compound, functional, remark, minimum energy thermochemically required for the reaction at 0 K [eV]
"dissociative electron ionisation of isolated Ni(OAc) (products: Ni⁺, OAc, 2 e⁻)", PBE0-D3(BJ)//ωB97X-D3(BJ), not checked against measurements, 11.56